Calculated properties

formula & symmetry & case & theory & remark & result \\
\hline
Cr solute at the (21$\bar{3}$1) twin boundary in hexagonal close-packed Ru & - & solute on the Ru site 1.3 Å away from the interface plane, boundary area of 0.93 nm² per solute atom & r²SCAN & this method missed its lab check & segregation energy relative to a substitutional site in bulk Ru (negative = favorable segregation) -0.30 eV \\
Si-I & - & (H$_{i}$–S$_{Si}$) defect complex, charge 0, spin 1/2, about C3v symmetry, nucleus: S with 3 Si at 2.33 to 2.34 Å, part of the defect, 2.33 Å from the atom with the most spin & HSE06 & the cell is far too small for this state; the isotropic part lacks core polarization & isotropic ³³S hyperfine constant 172 MHz; dipolar part T of the ³³S hyperfine tensor (A∥ = A$_{iso}$ + 2T) 2.94 MHz \\
a-In–Ga–Zn–O with cation ratio In:Ga:Zn = 2:3:1 & - & O atom (bonded to 3 In and 1 Zn; 3.14 Å from the defect) at an O vacancy (charge +2; the missing O was bonded to 1 In and 2 Ga; nearest metals Ga at 2.4 Å, In at 2.5 Å, Ga at 3.4 Å, In at 3.4 Å and Ga at 3.4 Å) & r²SCAN & not checked against measurements; a learned potential made the glass; includes a lasting rearrangement of the glass; without the cell's charged background, about 0.2 eV higher per unit of positive charge; with the core hole its sign may differ & initial-state contribution to the O 1s binding energy shift from the average over O atoms in the defect-free film -0.13 eV; initial-state O 1s core-level binding energy shift relative to the same atom in the defect-free structure 0.04 eV \\
transition state for diffusion of N into the Si-terminated hexagonal MoSi2(10-11) surface & - & 5.6×10¹⁴ N atoms/cm² adlayer (4 per cell), weakest-bound atom, others on the surface, between most stable sites at ≤ 2.15 Å and 2.15–4.3 Å depth & rev-vdW-DF2 & the layer reconstructs the surface, and other reconstructions may be lower & height h of N above the top atoms of the bare surface -2.38 angstrom; nearest N–Si separation 1.78 angstrom; nearest N–Mo separation 1.96 angstrom; d(N–N) to the nearest other atom of the adlayer 3.01 angstrom; Bader net atomic charge Q(N) -1.76 e \\
Zr$_2$Si & I4/mcm & rearranged defect originating from C_Zr & RPBE + defect scattering theory & not checked against measurements; a host atom left its site as it relaxed & average residual resistivity per at.% over crystal directions, dilute limit 55.7 μΩ cm per at.% \\
Si–H bond cleavage in the silicon cluster model Si(SiH$_3$)$_2$F-H by NH$_2$O⁻ in aqueous solution & - & 3 extra explicit H2O, [etchant] = 1 M, associative pathway & B3LYP-D4/C-PCM & this method missed its lab check & free energy rise between the two structures that determine the ωB97M-V barrier (25 °C) 85.7 kJ mol⁻¹ \\
α-Al$_2$O$_3$(0001) (hydroxylated, bridging OH: 15.3 nm⁻²) & - & band of the rock of CH2 bonded to C and Zn (one mode per cell) at the reacting site after the step O-SiMe3* + ZnEt2 → O-ZnEt* + SiMe3Et (earlier: SiMe3(NMe2) binds at O-H and loses NMe2 as HNMe2), lateral cell size 1.4 nm² & r2SCAN+rVV10 & the product may have lower forms & share of the assigned vibration in the band 48 % \\
single Mg atom adsorbed at an A-type, square-microfaceted step of Pt(111) & - & - & RPBE & the same calculation in r2SCAN+rVV10 missed its lab check on barriers & energy barrier for adatom hops across the upper terrace 0.118 eV; diffusion barrier for hopping along the lower step edge 0.423 eV; energy barrier for an adatom at the upper step edge to hop down to the lower terrace 0.331 eV; additional step-edge barrier for hopping down, taken as descent saddle energy minus terrace saddle energy 0.256 eV; interlayer diffusion barrier by the exchange (push-out) mechanism, from the upper step edge 0.487 eV; Ehrlich–Schwoebel barrier for exchange (step-descent saddle energy minus terrace saddle energy) 0.412 eV \\
Mo deposition on an Mo(111) substrate by thermal ALD with sequential exposures to MoOCl$_4$ and then N$_2$H$_4$ & - & doses: 10 Pa for 2 s then 100 Pa for 10 s, with 5 s purges & a mean-field microkinetic model on RPBE//rev-vdW-DF2 (worse than guessing on published processes) & this model missed its lab check; saturation is unsure, as dense layers rebuild the surface; etching; that may be false, as this functional puts deposition too far uphill & net Mo deposition per ALD cycle at 200 °C -2.3 atoms/nm²; net Mo deposition per ALD cycle at 300 °C -95 atoms/nm²; net Mo deposition per ALD cycle at 400 °C -5100 atoms/nm² \\
MoO$_2$Br$_2$* dissociation into MoOBr$_2$* and O* on Si-terminated Mo$_3$Si(110) with 17.7 preadsorbed Mo atoms per nm² & - & simulation cell of 1.35 nm² in the surface plane & RPBE//rev-vdW-DF2 & it may split as it lands; the barrier may be too high, as the path starts above the reactants' lowest state & forward activation barrier from the adsorbed reactant 0.60 eV \\
wurtzite AlN & P63mc & Y on Al's site next to interstitial H, charge -1, atom: N with 3 Al at 1.82 to 1.88 Å and 1 Y at 2.18 Å, 2.2 Å from the defect & HSE06 ΔSCF on r2SCAN geometries & such values missed their lab check & N 1s core-level shift (CLS) referenced to the ideal bulk crystal -1.35 eV \\
beta-Si$_3$N$_4$ & P6$_3$/m & (V$_{N}$–P$_{Si}$) defect complex, at the N site with 3 Si neighbors (average distance 1.74 Å), spin moment 0 μB in the -2 charge state and 1 μB in the -3 charge state & HISS & it has rearranged away from the named sites; this method missed its lab check & (3-/2-) level relative to the valence band maximum 4.50 eV; (3-/2-) level's depth below the conduction band minimum 2.12 eV \\
Co(0001) (clean surface) & - & surface Co atom (bonded to 9 Co, and to Ti of the adsorbate; 0.1 Å below the adsorbate-free surface's top heavy atom; one of 2 alike) beside the adsorbed product of the step TiCl3* → TiCl2* + Cl* (earlier: TiCl4 dissociates at its bond to Cl), θ = 1.19 nm⁻² & PBEsol ΔSCF on r2SCAN+rVV10 geometries & its lab check passed, but had no case like this; the product may have lower forms; about the mean of a spin-split line & Co 2p3/2 relative binding energy (substrate line set to zero) 0.06 eV \\
P_N substitutional defect in freestanding single-layer β-ZrNCl & - & - & HSE06 & a further charge may be stable & most positive thermodynamically stable charge 2 e; lower end of the range of stable charges 0.00 e \\
HfO$_2$/Si(001) & - & O atom (bonded to 3 Hf at 1.95 to 2.78 Å; 2.6 Å from the defect's centre; 7.2 Å into the amorphous HfO2 from the interface) at an O vacancy (charge +2; 5.3 Å into the amorphous HfO2 from the interface) in a stack & r2SCAN ΔSCF on HSE06 geometries & atoms' shifts narrowly missed their lab check; one small model of the interface; includes a wider rearrangement of the stack; atoms move off their sites; the defect has rebonded away from its first site; not converged with the cell's size & O 1s CLS vs. mean BE inside defect-free a-HfO$_2$ 0.02 eV \\
a regular Ga-O bond near the interface of amorphous SiO2 on β-Ga2O3(-201) & - & 0.0 Å into the β-Ga2O3 from interface 1, total charge 0, reaction: Ga-O + H2O → Ga-OH + H-O & RPBE & one path at one site in one model; the bonds that change differ from those named; not checked against measurements & energy of the initial state with respect to the neutral site plus free H$_2$O 0.44 eV; transition-state energy relative to the isolated neutral site and gas-phase H$_2$O 1.18 eV; final-state energy, E$_{FS}$, with the bare neutral site and H$_2$O in the gas phase as the energy zero 0.26 eV \\
hafnon (HfSiO$_4$) & - & (Ti$_{Hf}$–P$_{Si}$) defect complex, charge -2, spin 1/2, about C1 symmetry, nucleus: P with 3 O at 1.56 to 1.59 Å and 1 Si at 2.30 Å, part of the defect, 2.95 Å from the atom with the most spin & DD-PBE0 on HSE06 geometries & the isotropic part lacks core polarization & isotropic ³¹P hyperfine coupling constant 0.81 MHz; dipolar ³¹P hyperfine coupling T (A∥ = A$_{iso}$ + 2T) 1.07 MHz \\
HfO$_2$/SiO$_2$ bilayer on (001)-oriented Si$_{0.5}$Ge$_{0.5}$ epitaxially strained to the Si lattice & - & interstitial H (charge -1; 7.2 Å into the Si0.5Ge0.5 from the Si0.5Ge0.5/SiO2 interface at the channel's upper face; nearest its centre are H at 0.0 Å, Si at 1.6 Å and Si at 2.3 Å) in a stack & PBEsol on HSE06 geometries & atoms' shifts narrowly missed their lab check; one small model of the interface; the alloy is an ordered stand-in & defect-induced initial-state Ge 2p core-level shift for one atom 4.5 Å from the defect center -0.17 eV; defect-induced initial-state Si 2p binding-energy shift for one atom 4.5 Å from the defect center (lower-valued of 2 site types at that distance) -0.24 eV; initial-state ΔBE(Si 2p) due to the defect (single atom, higher ΔBE of 2 site types 4.5 Å from defect center) -0.18 eV \\
non-crystalline GeSe & - & reaction Ge-Se + HF → Ge-F + H-Se of one molecule with one Ge-Se bond, single reaction site picked for a low TS: breaking bond 2.55 Å, first shell of attacked Ge 2 Se, first shell of leaving Se 2 Ge, angle at leaving atom 107° & rev-vdW-DF2 on r2SCAN+rVV10 geometries & not checked against measurements; a learned potential made the glass & initial-state energy (molecule next to the bond) referenced to the free gas and the bare glass -0.26 eV \\
bis(cyclopentadienyl)magnesium adsorbed on a bare Pd(111) slab & - & coverage 0.95 per nm², reacted: split into MgC5H5 (on Pd) and C5H5 (on Pd), 5 Mg-C bonds opened & r2SCAN+rVV10 & this method missed its lab check & reactive adsorption energy E$_{ads}$ vs. gas-phase adsorbate (more negative = stronger binding) -3.60 eV \\
vacancy-compensated P42/nmc ZrO$_2$ with 12.5 cation% Al and 3.12% of the O sites empty (dopants filling adjacent cation layers in sequence, layer normal along c of the polar phase) & - & σ = 0, Zr$_{28}$Al$_4$O$_{62}$ supercell & PBEsol & the same calculation in r2SCAN+rVV10 missed its lab check; the cell is held, and may deform if free; functionals disagree widely; the atoms moved further after the cell was relaxed, which leaves some stress & average clamped static dielectric constant 40.6; smallest principal static relative permittivity, strain-clamped 20.4; ε$_2$^S (static, ε$_1$^S ≤ ε$_2$^S ≤ ε$_3$^S, principal values) 49.4; maximum principal value of the clamped static dielectric tensor (constant strain) 52.1 \\
third intermediate in the aqueous cleavage of the Si-O bond of SiF3-OGa(OH)2(H2O) (a cluster model of a silicate of Ga) by H3PO4 & - & 3 further explicit waters, etchant at 1 mol/L, associative path; at this point: adduct & B3LYP-D4/C-PCM & - & Si-O bond distance (bond to the leaving group) 1.801 angstrom \\
substitutional aluminum (Al_Ga) near the interface in an amorphous Al$_2$O$_3$-on-InGa$_3$Zn$_2$O$_8$ stack, both layers amorphous & - & z = 2.1 Å into a-InGa$_3$Zn$_2$O$_8$ (z = 0 at interface 1), bonding neighbors: 4 O & HISS & one site in one model; shallow levels aren't counted & equilibrium charge state over the entire bandgap of amorphous InGa$_3$Zn$_2$O$_8$ 0.00 e \\
bixbyite In2O3 & Ia-3 & Hg on In's site, on the In site with 6 O neighbours at a mean 2.19 Å, net spin 1 μB at charge 0 and 0 μB at charge -1 & HSE06 + one-dimensional multiphonon theory & the host also self-traps holes; from an extrapolated curve; other routes probably dominate; such values missed their lab check badly, and real capture can be far faster & direct NMP hole capture cross section, 300 K, charge state -1 2.7e-16 cm²; direct NMP hole capture cross section, 150 K, charge state -1 1.8e-16 cm²; direct NMP hole capture cross section, 450 K, charge state -1 5.3e-16 cm²; C$_p$ (300 K, direct multiphonon capture, defect charge q = -1 before capture) 1.4e-09 cm³/s; thermal activation energy of σ$_p$ near 300 K, hole capture by the defect in charge state -1 0.04 eV \\
amorphous indium zinc oxide with an atomic In:Zn ratio of 1:1 & - & O atom (bonded to 3 In and 1 Zn; to 4 In without the defect; 3.82 Å from the defect) at an O vacancy holding two H (charge +2; as one H on metal and a hydroxyl; the missing O was bonded to 3 In; nearest metals In at 1.9 Å, In at 2.3 Å, In at 2.7 Å, Zn at 3.3 Å and Zn at 3.4 Å) & HSE06 on r2SCAN geometries & such values missed their lab check; a learned potential made the glass; includes a lasting rearrangement of the glass & ¹⁷O NMR quadrupolar coupling parameter C_Q 5.64 MHz \\
diamond-cubic Ge & Fd$\bar{3}$m & (V$_{Ge}$–N$_{Ge}$) defect complex, at the measured lattice, charge -2, spin 1/2, about Cs symmetry, nucleus: Ge with 3 Ge at 2.48 to 2.53 Å, with the most spin, mean of 2 alike & HSE06 & probably depends on the cell's size; sensitive to the k-mesh & spin density integrated over the atom's Voronoi cell 0.173 electrons; s-projected spin magnetization within the atom's PAW sphere 0.052 electrons; PAW-sphere p spin population of the atom 0.063 electrons \\
amorphous In-Zn oxide (In:Zn = 5:1) & - & In atom (bonded to 6 O at 2.17 to 2.33 Å), defect-free, quenched sample 6 & LAK on r2SCAN geometries & such values missed their lab check, which had only other elements; a learned potential made the glass & nuclear quadrupole interaction constant C_Q(¹¹⁵In) 178 MHz \\
a Ge dangling bond (backed by two O and one Ge) near the interface of GeO2 on Ge(001) (model 2) & - & 1.1 Å into the amorphous GeO2 from interface 1, total charge 0, reaction: Ge-H + H2O → Ge-OH + H2 & HISS & one path at one site in one model; an end point may not be fully relaxed; the path dips below its end; not checked against measurements & reaction energy, ΔE 0.42 eV \\
the aqueous oxidation of the Ge-Ge bond of GeH(GeH3)(SiH3)-GeH3 (a cluster model of SiGe) by peracetic acid & - & 3 further explicit waters, etchant at 1 mol/L, one-step oxidation & PBE0-D3(BJ)/SMD//B3LYP-D4 & this method missed its lab check; B3LYP-D4 and ωB97M-V disagree, so the saddle may be misplaced; ωB97M-V's barriers for Ge and SiGe are far above those from measured etch rates & log10(k$_{Eyring}$/s⁻¹) per bond at 25 °C with 1 mol/L etchant -9.9 \\
interstitial H in amorphous In-Ga-Mg-O with an In:Ga:Mg atomic ratio of 1:1:1 & - & averaged across samples, E$_F$ at the CBM, relative to half the H$_2$ energy & DD-PBE0 & a learned potential made the glass; not checked against measurements & E$_f$ at the most stable site (q = +1) -0.31 eV; E$_{form}$ at the most stable site (q = -1, hydride only for q = -1) -0.08 eV \\
NiSi$_2$ & Fm$\bar{3}$m & fluorite structure, uniaxial tension along [100], all other stress components relaxed & RPBE & - & Cauchy stress at 15% tensile strain 10.9 GPa; Cauchy stress at 17.5% tensile strain 12.5 GPa; Cauchy stress at 20% tensile strain 14.1 GPa; Cauchy stress at 22.5% tensile strain 15.5 GPa; Cauchy stress at 25% tensile strain 16.6 GPa; Cauchy stress at 27.5% tensile strain 17.7 GPa \\
the first transition state in the aqueous cleavage of the Si-N bond of Si(OH)3-NHSiH3 (a cluster model of silicon nitride) by HF2⁻ & - & 2 further explicit waters, etchant at 1 mol/L, associative path; at this point: Si-F forms & ωB97M-V/SMD//B3LYP-D4 & - & Wiberg bond index (WBI) for the Si-N bond to the departing group 0.77; intrinsic atomic orbital partial charge on the central silicon atom 1.87 e; leaving-nitrogen IAO charge -1.20 e; WBI of the forming Si–F bond 0.19 \\